First-principles data

With PBEsol ΔSCF on r2SCAN+rVV10 geometries, we obtain for a Ti atom (in I3Ti; bonded to 3 I, and to 2 O of the surface) of reacted TiI4 (split into I3Ti (on Hf and O) and I (on Hf)) on clean monoclinic HfO2(-111) surface (adsorption density 0.76 nm⁻²) (remark: its lab check passed, but had no case like this; its calibration, in a metal, may not carry over; other products may be lower; less sure, as electrons probably drifted into a level that the hole pulls down; less sure for a transition metal in a compound) an EB(Ti 2p3/2) (adsorbate-free surface E_vac = 0, calibrated to one experimental line) of 461.96 eV.